Simulation summary

CoSn(BO3)2 in R-3, (01-12) surface, ending in half a plane of O over half a plane of B2O2, half a plane of O and CoSn, from the bulk band edges by HSE → EA 3.84 eV
Cu2O in Pn-3m, vacancy of O next to interstitial H by HSE (remark: the host may rearrange around H_i(-1)) → pairing energy for V_{O}× + Hᵢ′ ⇌ (V_{O}-Hᵢ)′ (positive if bound) 0.63 eV
EuAgP in P6₃/mmc by r²SCAN → net magnetic moment μ 2.33 μB per atom
Na₂HgO₂ in I4/mmm, O-site vacancy by r2SCAN with HSE06 band edges (remark: further charges may be stable) → (+/0) thermodynamic transition level above the valence band edge 1.13 eV, (+/0) thermodynamic transition level below the conduction band edge 1.83 eV
zinc-blende SiGe in F-43m, Ga on Si's site next to interstitial H, an ordered alloy by HSE → pairing energy for Ga_{Si}′ + Hᵢ• ⇌ (Ga_{Si}-Hᵢ)× (positive if bound) 0.77 eV, pairing energy for Ga_{Si}′ + Hᵢ′ ⇌ (Ga_{Si}-Hᵢ)′′ (positive if bound) -0.34 eV
Zn₂O(SO₄) in C2/m, (001) slab, O-terminated, with S beneath, from the bulk band edges by HSE → IP 9.55 eV
monoclinic HfO2 in P21/c, interstitial F next to interstitial H by HSE (remark: F_i–H_i can rearrange into a lower defect; the host may rearrange around F_i(0); F_i can rearrange into a lower defect) → pairing energy for neutral defects (positive if bound) 4.87 eV
MoPt₂Si₃ in Pmc2₁, (001) slab, Si-terminated, with MoPt₂ beneath by r²SCAN → vacuum work function 4.91 eV
YAlO3 in Cmcm, (100) surface, ending in 2 O over Y by r²SCAN → shift of the outer O atoms toward the vacuum, relative to the slab midplane -0.03 Å
H-type La₂Si₂O₇, La-site vacancy, 2i, frac. coords. 0.24 0.72 0.35, growth conditions minimizing the defect's E_form by r2SCAN with HSE06 band edges (remark: further charges may be stable) → formation energy E_f of the defect with charge +1 for a Fermi level at the top of the valence band 4.84 eV, formation energy E_f of the defect with charge 0 for a Fermi level at the top of the valence band 6.29 eV, formation energy E_f of the defect with charge -1 for a Fermi level at the top of the valence band 8.31 eV, formation energy E_f of the defect with charge -2 for a Fermi level at the top of the valence band 8.88 eV, formation energy E_f of the defect with charge -3 for a Fermi level at the top of the valence band 10.98 eV
WMo₃S₈ in P6̄m2, neutral Mo-site vacancy, 1b lattice site, (x, y, z) = (0, 0, 0.5), Mo-rich chemical potential limit by r2SCAN+rVV10 → E_f (unrelaxed) 7.54 eV
PbF₄ in I4/mmm, (001) slab, F-terminated, with PbF₂ beneath by r2SCAN+rVV10 → surface energy σ 0.24 J m⁻²
NaPrTe2 in Fd-3m, Mg on Na's site, in the growth that favours it most by r2SCAN+rVV10 with HSE06 band edges → energy of defect formation with the Fermi level at the gap centre -0.22 eV
Ba₃TiS₅ in I4/mcm, (110) slab, terminated by a half layer of Ba₂S₂, with Ba beneath, from the bulk band edges by r2SCAN+rVV10 → IP 4.59 eV
Mg5CdO6 in C2/m, Al on Mg's site, site 2a at 0 0 0 by HSE → (+/0) thermodynamic transition level above the valence band edge 4.53 eV, (+/0) thermodynamic transition level below the conduction band edge 0.03 eV
Sc₄IrZnGa₂ in R3̄m, (0001) slab, terminated by a half layer of Zn, with Sc beneath by r²SCAN → vacuum work function 3.59 eV